Simulation summary

| Crystal | Symmetry | Case | Theory | Remark | Result | experimental value |
|---|---|---|---|---|---|---|
| Y$_{3}$CuSnS$_{7}$ | P6$_{3}$ | Se$_{\mathrm{S}}$ (site 1 of 3), 1 in 14 | DFT-HSE06 | - | calculated maximum gap around the Fermi energy 2.600 eV; calculated highest occupied to lowest unoccupied eigenvalue gap 2.600 eV | - |
| Hf$_{2}$Zr$_{2}$Al$_{3}$ | Cmmm | C$_{\mathrm{i}}^{×}$, 28-atom cell, from the pure elements | DFT (LDA) | doubtful: it includes the strain energy of another functional's geometry | defect formation enthalpy ΔH$_{f}$ 0.91 eV | - |
| CsBrF6 | R-3m | - | DFT-PBEsol | doubtful | electron effective mass 2.92 m_0 | - |
| C40 VSi$_{2}$ | - | - | DFT-HSE06 | doubtful: it includes the strain energy of another functional's geometry | ΔH$_{f}$ -0.54 eV per atom | formation enthalpy = -125.52 kJ/mol, or -0.43364 eV/atom (298 K) |
| SiS$_{2}$ | P2$_{1}$/c | In$_{\mathrm{Si}}$, 12.5% In | MS0 | - | total spin moment per cell 0.997 μ_B; largest local spin magnetic moment μ$_{spin}$ 0.285 μ_B | - |
| SrCu$_{2}$O$_{2}$ | I4$_{1}$/amd | - | AM05 | doubtful: it includes the strain energy of another functional's geometry | ΔH$_{f}$ -1.37 eV per atom | - |
| LaOH | R-3m | (11-20) surface, 6.0 Å film | TASK | - | ionization potential (IP) 3.76 eV | - |
| HfS$_{3}$ | P2$_{1}$/m | Ni$_{\mathrm{S}}$ (site 3 of 3), 4.17% Ni | HISS+SOC | - | calculated maximum gap around the Fermi energy 2.090 eV; calculated highest occupied to lowest unoccupied eigenvalue gap 2.090 eV | undoped HfS3 (ZrSe3 type, P21/m): optical gap = 2.8 eV (optical absorption) |
| Mg$_{2}$TaN$_{3}$ | C2/m | Sn$_{\mathrm{Ta}}$, 1 in 6 | MACE-MPA-0 (machine-learned potential) | - | substitutional energy 4.79 eV | - |
| PbSn$_{2}$Se$_{2}$Te | P2$_{1}$ | - | DFT-HSE06 | - | calculated maximum gap around the Fermi energy 1.078 eV; calculated highest occupied to lowest unoccupied eigenvalue gap 1.078 eV | - |
| TiF | R$\bar{3}$m | - | HISS | - | calculated band gap 0.00 eV | - |
| RbInAs | C2/m | - | DFT-r2SCAN | - | lattice parameter a 11.40 Å; b-axis length 4.407 Å; unit-cell edge length c 8.101 Å | - |
| Te$_{2}$O$_{3}$F$_{2}$ | P$\bar{1}$ | - | HSE06+D3 | - | calculated lowest direct band-gap energy E$_{dir}$ 4.906 eV | - |
| La$_{4}$Si$_{3}$ | I$\bar{4}$3d | V$_{\mathrm{La}}^{×}$, 28-atom cell, La-rich | DFT (LDA) | doubtful: it includes the strain energy of another functional's geometry | defect formation enthalpy ΔH$_{f}$ 3.70 eV | - |
| La$_{4}$Ag$_{3}$Sn | I4/mmm | Bi$_{\mathrm{Sn}}$, 1 in 4 | DFT-HSE06 | - | substitutional energy -0.22 eV | - |
| Cs$_{3}$RbAu$_{4}$O$_{4}$ | Imm2 | - | DFT-HSE06 | - | VRH shear modulus G 9.76 GPa; Young's modulus (Voigt–Reuss–Hill average) 25.87 GPa; ΔH$_{mix}$ relative to RbAuO (I4/mmm) and CsAuO (I4/mmm) 4.173 meV/atom; ν (Hill average) 0.325; longitudinal wave speed c$_{L}$ in a polycrystal 2.343 km/s; transverse sound velocity v$_{t}$ of the polycrystalline aggregate 1.192 km/s | - |
| Hg4SeSTe2 | C2 | - | DFT (LDA) | - | ΔH$_{mix}$ relative to Hg$_{2}$SeTe (I$\bar{4}$2d) and Hg$_{2}$STe (I$\bar{4}$2d) 0.341 meV/atom | - |
| ZrPd$_{2}$Cu | Pmmn | (100) slab, 6.8 Å film | DFT-r2SCAN | - | work function φ 4.20 eV | - |
| NaIrPb2O6 | R3 | V substituting for Pb (site 1 of 2), 1 in 6 | DFT-PBEsol | - | substitutional energy -3.47 eV | - |
| TiCo$_{2}$P$_{2}$ | P$\bar{3}$m1 | (11$\bar{2}$0) slab, 3.6 Å film | DFT (LDA) | doubtful: the result may owe much to the strain of another method's geometry | largest local spin magnetic moment μ$_{spin}$ 0.937 μ_B | - |
| MgCd$_{2}$Zn$_{5}$O$_{8}$ | Pm | O$_{\mathrm{i}}^{×}$, 32-atom cell | DFT-HSE06 | - | calculated maximum gap around the Fermi energy 2.042 eV; calculated highest occupied to lowest unoccupied eigenvalue gap 2.042 eV | - |
| ZrWMo2S8 | P3m1 | - | r2SCAN+rVV10 | - | lattice parameter a 3.265 Å; unit-cell edge length c 24.80 Å | - |
| Ca$_{2}$RuH$_{6}$ | Fm$\bar{3}$m | (111) slab, 8.2 Å film | HSE12s | - | calculated band gap 4.00 eV | - |
| Ga$_{3}$AlAs$_{2}$Sb$_{2}$ | Cmm2 | V$_{\mathrm{As}}^{×}$, 32-atom cell, from the pure elements | DFT-r2SCAN | - | defect formation enthalpy ΔH$_{f}$ 3.58 eV | - |
| Sc$_{3}$AuGa$_{2}$ | P4/mmm | (110) slab, 4.8 Å film | DFT-r2SCAN | - | work function φ 3.92 eV | - |
| Ti$_{2}$Pt$_{3}$ | Cmcm | (010) slab, 9.5 Å film | rev-vdW-DF2 | - | work function φ 4.70 eV | - |
| Ca$_{2}$HgSn | Fm$\bar{3}$m | (110) slab, 13.3 Å film | rev-vdW-DF2 | doubtful | work function φ 3.49 eV | - |
| Ag$_{3}$In | I4/mmm | (100) slab, 4.2 Å film | DFT-r2SCAN | - | work function φ 4.19 eV | - |
| La2FeRhGe4 | Pm | - | DFT-r2SCAN | - | V/N 19.9 Å³ per atom | - |
| AgMnSe2 | R3m | - | DFT-r2SCAN | not the ground state | ΔH$_{f}$ -0.52 eV per atom | - |
| MnFe$_{5}$Ge$_{3}$ | P$\bar{3}$1m | Co$_{\mathrm{Mn}}$ (8-fold site), 1 in 4 | PBEsol+DMFT | - | max. long-lived d moment (PM state) 2.916 μ_B; maximum short-time (τ = 0) d-shell moment 3.206 μ_B | - |
| Ti$_{2}$TaNi$_{2}$Al$_{5}$ | P4/mbm | (101) slab, 5.3 Å film | DFT-r2SCAN | - | surface energy 2.11 J/m^2 | - |